Calculated properties

wurtzite GaN (P63mc), S on N's site next to a vacancy of Ga, charge 0, spin 1, about C1 symmetry, nucleus: Ga with 4 N at 1.92 to 1.95 Å, 1.94 Å from the atom with the most spin by PBEsol on HSE06 geometries (remark: the isotropic part lacks core polarization) -> gallium-69 contact hyperfine constant -39.8 MHz, ⁶⁹Ga anisotropic hyperfine parameter b (A∥ = a + 2b) 1.65 MHz